{"compound": "InAs", "system": "Sc on the In site (ScIn), neutral point defects, number density 1·10²⁰ cm⁻³", "method": "r2SCAN + T-matrix and Boltzmann transport", "remark": "this method missed its lab check; the host's gap nearly or wholly closes in this functional", "κph at T = 200 K [W/m-K]": 21.5, "κph at T = 400 K [W/m-K]": 11.8, "κph at T = 600 K [W/m-K]": 7.90}
{"compound": "gas-phase dissociative electron attachment e⁻ + AlH2(OSiMe3) → AlH(OSiMe3) + H⁻", "method": "r2SCAN-D4//ωB97X-D3(BJ)", "remark": "not checked against measurements", "thermochemical reaction threshold ΔE(0 K) [eV]": 2.71}
{"compound": "α-cristobalite SiO2(101) terminated by 4.9 non-geminal single silanol groups per nm²", "system": "reaction O-Hf(NEtMe)3* + iPrOH → O-Hf(NEtMe)2(OiPr)* + HNEtMe (co-reactant's ligand exchange; following O-H* + Hf(NEtMe)4 → O-Hf(NEtMe)3* + HNEtMe; the grafted Hf is bonded to one O and one OH of the surface), 1.63 nm² slab cell", "method": "r2SCAN+rVV10", "remark": "the saddle covers only part of the step", "lower-bound estimate of the transition structure's imaginary frequency [cm⁻¹]": 635}
{"compound": "cyclo[CH2CHCHCH2CHCHCHCH] adsorbed on Cu(111)", "method": "r2SCAN+rVV10//rev-vdW-DF2", "remark": "the same calculation in rev-vdW-DF2 missed its lab check", "Ead (negative = bound) [eV]": -1.36, "ΔE_form (ref. CH4(g) and H2(g)) [eV]": 9.27}
{"compound": "Ga2O3 with an amorphous structure", "system": "Ga atom (neighbours O at 1.80, 1.81, 1.85 and 1.85 Å; nearest metal Ga at 3.02 Å; 4.53 Å from the defect) at an O vacancy (charge +1; the missing O was bonded to 3 Ga; nearest metals Ga at 1.7 Å, Ga at 1.9 Å, Ga at 2.4 Å, Ga at 3.3 Å and Ga at 3.6 Å)", "method": "r2SCAN", "remark": "a learned potential made the glass; this form is never the stable one in HSE06", "integrated s spin density within the atom's PAW sphere [electrons]": 0.004, "p-projected spin density integrated over the atomic PAW sphere [electrons]": 0.004, "d spin density integrated over the atom's PAW sphere [electrons]": 0.001}
{"compound": "RuCp2 adsorbed on bare monoclinic WO3(001)", "system": "molecular adsorbate, areal density 0.92 nm⁻²", "method": "rev-vdW-DF2//r2SCAN+rVV10", "remark": "not checked against measurements; the gap nearly closes, so it's sensitive to the cell and method", "energy of adsorption, negative when adsorption is favorable [eV]": -0.75}
{"compound": "amorphous Al2O3 surface with an OH density of 7.2 nm⁻²", "system": "reaction C3H9Si* + H2 → C3H10Si + H* at a full inhibitor layer of (dimethylamino)trimethylsilane (bound by SiMe3(NMe2) + H* → SiC3H9* + C2H7N; 2.7 per nm²), lateral cell area: 1.11 nm²", "method": "HSE06-D3(BJ)//r2SCAN+rVV10", "remark": "r2SCAN+rVV10 missed its lab check on layers' densities and losses; one patch of a glass that a learned potential made; the slab has a lower form", "activation energy Ea referenced to the adsorbed state [eV]": 2.35, "transition-state energy relative to the separated reactants [eV]": 2.21, "reaction energy with the products still adsorbed, referenced to the separated reactants [eV]": 1.02, "overall energy change of reaction from isolated reactants to isolated products [eV]": 1.62, "ΔE_rxn (separated reactants → separated products, surface annealed) [eV]": 1.46, "desorption energy E_des of the gas-phase product [eV]": 0.60}
{"compound": "polar orthorhombic (space group No. 29) Hf0.5Zr0.5O2 co-substituted with Al (12.5% of cation sites) and Si (6.25% of cation sites) plus compensating O-site vacancies (3.12% of O sites)", "system": "zero stress, single Hf13Zr13Al4Si2O62 SQS, single domain, axis 1 ∥ long axis, axis 3 ∥ P (fluorite reference)", "method": "HSE06", "remark": "not checked against measurements; the polar phase is strongly distorted", "C44 [GPa]": 65, "C55 [GPa]": 28, "C66 [GPa]": 77}
{"compound": "TiN", "space_group": "No. 225", "system": "under [111] uniaxial tensile stress", "method": "r2SCAN", "remark": "past the first instability in r2SCAN", "relative change in volume ΔV/V0 under 32.5% tensile strain [%]": 22.8, "relative change in volume ΔV/V0 under 35% tensile strain [%]": 25.1, "relative change in volume ΔV/V0 under 37.5% tensile strain [%]": 27.3, "relative change in volume ΔV/V0 under 40% tensile strain [%]": 29.5, "relative change in volume ΔV/V0 under 42.5% tensile strain [%]": 31.4, "relative change in volume ΔV/V0 under 45% tensile strain [%]": 33.4}
{"compound": "InGaZnO4 with an amorphous structure", "system": "O atom (neighbours Ga at 1.86 Å (which has 5 O), In at 2.09 Å (5 O), In at 2.12 Å (5 O); 3.39 Å from the defect) at an O vacancy holding one H (charge -1; as H on metal; the missing O was bonded to 3 In and 1 Zn; nearest metals Zn at 1.6 Å, In at 2.0 Å, In at 2.3 Å, In at 2.5 Å and Ga at 3.6 Å)", "method": "r2SCAN", "remark": "such values missed their lab check; a learned potential made the glass; metals trap two of the electrons, and in HSE06 such forms are almost never as stable as charge +1; the sign means little, as η is near 1", "oxygen-17 quadrupolar coupling C_Q [MHz]": -3.78, "quadrupolar asymmetry parameter ηQ": 1}
{"compound": "Ir(C2H4)_ads on iridium (211)", "method": "RPBE//rev-vdW-DF2", "remark": "the same calculation in rev-vdW-DF2 missed its lab check", "formation energy (reference species: Ir(s), CH4(g), H2(g)) [eV]": 1.35}
{"compound": "product complex of the gas-phase ligand exchange Cu(dmap)2 + AlH3 → CuH(dmap) + AlH2(dmap)", "system": "doublet; dmap: 1-dimethylamino-2-propoxide", "method": "ωB97X-D3(BJ)", "ΔS with respect to the free reactants at 298 K and 1 bar [J/(mol K)]": -164.0, "r(Cu–Al) for the extra bond linking the two reactants [Å]": 2.60, "bond order (Mayer) of the additional Cu···Al bonding interaction between the reactants": 0.21, "r(Cu–H) for the extra bond linking the two reactants [Å]": 1.68, "bond order (Mayer) of the additional Cu···H bonding interaction between the reactants": 0.47, "r(O–Al) for the extra bond linking the two reactants [Å]": 1.85}
{"compound": "anatase TiO2", "space_group": "I41/amd", "system": "N on O's site next to N on O's site, in its lowest form at each charge", "method": "HSE06", "remark": "not checked against measurements", "lowest of the three principal elastic dipole components, charge +2, Fermi level pinned to the VBM (positive = lattice dilation) [eV]": 7.8, "middle principal elastic dipole moment at charge +2, Fermi level at VBM (sign convention: positive expands the crystal) [eV]": 15.1, "P_max(q = +2, EF = E_VBM), largest eigenvalue of the elastic dipole tensor (positive = expansion) [eV]": 22.5}
{"compound": "dissociative electron attachment to gas-phase WHCl2 yielding WCl2⁻ + H", "method": "PBE0-D3(BJ)//ωB97X-D3(BJ)", "remark": "not checked against measurements; a ground state's spin is unsure", "thermochemical reaction threshold ΔE(0 K) [eV]": 1.10}
{"compound": "CH3CH2CH2C* → CH3CH2CHC* + H* on Ru/Si-terminated RuSi(110) with the CsCl structure", "method": "optB88-vdW//rev-vdW-DF2", "remark": "not checked against measurements", "reaction energy at infinite separation of the adsorbed species [eV]": -0.04}
{"compound": "Si(100)-(2×1), with one F on each dimer atom", "system": "etch step (*Si)2(*SiF)SiF + F2(g) → (*Si)(*SiF)SiF2 + *SiF (F2 breaking the Si-Si back bond; biaxially strained by +2%), 1.23 nm² cell", "method": "r2SCAN+rVV10", "remark": "its k-points omit Γ, so the gap may be too wide", "calculated Eg of the thin slab before reaction, surface states included [eV]": 1.39, "calculated HOMO–LUMO gap of the thin slab after the step (including surface states, any gaseous product removed) [eV]": 1.60}